crystal; space group; functional; imaginary part of the dielectric constant due to interband transitions at 3 eV; imaginary part of the dielectric constant due to interband transitions at 5 eV
La2Ni3PdGa2; P3m1; r²SCAN; 11; 6.3